Simulation summary

formula, symmetry, case, functional, remark, result
(10-10) AcMg3Zn2 surface, P6/mmm, -, r2SCAN, -, adsorption energy of whole CH4 in r2SCAN -0.12 eV
GaAlS3, Pnma, -, HSE06, -, calculated band gap 3.81 eV
MgSnO3, R3c, -, r2SCAN, -, volume 11.1 Å³ per atom
Zn2SiO4-III, -, "face: (1 0 0), atoms: as cut", a search for surface states (r2SCAN), -, calculated part of the gap that surface states fill 1.08 eV; calculated reach of filled surface states into the gap 0.52 eV; calculated reach of empty surface states into the gap 0.56 eV
MgCdTeS, R3m, -, "the study of doping limits (r2SCAN+rVV10, against HSE06's band edges)", -, n-type doping limit below the conduction-band bottom -0.09 eV; p-type doping limit above the valence-band top -0.63 eV
Co3Pb5Ge, C2/m, -, r2SCAN, -, largest atomic moment 1.13 μB; magnetisation 0.12 T; size of the spin polarisation at Fermi level 85 %; lead of parallel spins over the best other order 36 meV per magnetic atom
Ba2InO3F, P4/nmm, -, HSE06, -, calculated least direct gap 4.44 eV
TaMoTe4, Pmn2_1, -, r2SCAN+rVV10, -, volume 26.1 Å³ per atom
Y2MgSe4 spinel, -, -, HSE06, -, net moment 0.00 μB per atom
(001) Hf7IrO16 surface, P1, -, r2SCAN, may be polar, surface energy 1.43 J/m²
Ga7Sn8OsF40, P-1, -, r2SCAN, -, shear modulus 19 GPa; Young's modulus 46 GPa
(11-1) ZrTi7Nb8Sb8O48 surface, P1, -, r2SCAN, -, surface energy 0.76 J/m²
Sr2Ca(PO4)2, R-3m, -, "r2SCAN+U ΔSCF, scaled to measurement", -, estimated energy of Ce³⁺'s lowest 4f-5d absorption 4.48 eV
SrCuF4, I4/mcm, -, r2SCAN+U, -, net moment 0.00 μB per atom
AgHg2InTe4, I-42m, -, r2SCAN+rVV10, -, energy of the cheapest swap of two unlike atoms 0.13 eV
FeGa2(PO4)3, C2, -, r2SCAN+U, -, bulk modulus 36 GPa
Zr4Cu3, I4/mmm, no spin, r2SCAN, -, energy of formation -0.10 eV per atom
Rb2InGe4As7, Cm, -, r2SCAN+rVV10, -, calculated least direct gap 0.52 eV
(010) Pt3CuAl surface, Cmcm, -, "RPA, on RPBE's structures", -, adsorption energy of CO in the RPA -1.34 eV
MnV2O5, Cmcm, -, HSE06, -, calculated least direct gap 3.52 eV
NbB3, C2/c, dilute limit of Sb doping, r2SCAN, -, heat of solution of Sb 4.96 eV; heat of solution of Sb at saturation 4.96 eV; change of volume by one atom of Sb 7.6 Å³
TlCrO3, Pnma, -, r2SCAN+U+rVV10, -, net moment 0.00 μB per atom
LuAgSe2, P2_12_12_1, -, r2SCAN+rVV10, -, shear modulus 26 GPa; Young's modulus 69 GPa
ScNi12B6, Cmc21, -, PBEsol, -, density 7.36 g/cm³; energy above competing phases 31 meV/atom; states at Fermi level 0.47 per eV per atom